* Ga2ZnGeN4 [Pmn2_1]: r2SCAN density 6.07 g/cm³, energy above competing phases -1 meV/atom, cohesive energy 4.24 eV/atom